DFT results

Task: estimate the G₀W₀@r2SCAN, with spin-orbit coupling where it matters, averaged at 300 K result for AgZn2GaS4 (No. 121) (start: r²SCAN, carriers: electrons).
Answer: mean electron mass by G0W0 0.19 mₑ

Q: What does G₀W₀@r2SCAN, with spin-orbit coupling where it matters, averaged at 300 K, over all directions give for InSiSe3 (No. 162) (start: r²SCAN, carriers: electrons)?
A: The mean electron mass by G0W0 is 0.15 mₑ.

Q: What does G₀W₀@r2SCAN, with spin-orbit coupling where it matters, averaged at 300 K, over all directions give for beta-silver gallium oxide (start: r²SCAN, carriers: electrons)?
A: The mean electron mass by G0W0 is 0.26 mₑ.

Q: What does G₀W₀@r2SCAN, with spin-orbit coupling where it matters, averaged at 300 K, over all directions give for Sr4Al6O13 (No. 217) (start: r²SCAN, carriers: electrons)?
A: The mean electron mass by G0W0 is 0.41 mₑ.

Task: estimate the G₀W₀@r2SCAN, with spin-orbit coupling where it matters, averaged at 300 K, over all directions result for Sr3Zr2O7 (No. 139) (start: r²SCAN, carriers: electrons).
Answer: mean electron mass by G0W0 0.53 mₑ

Task: estimate the G₀W₀@r2SCAN, with spin-orbit coupling where it matters, averaged at 300 K, over all directions result for orthorhombic yttrium fluoride (No. 62) (start: r²SCAN, carriers: electrons).
Answer: mean electron mass by G0W0 0.88 mₑ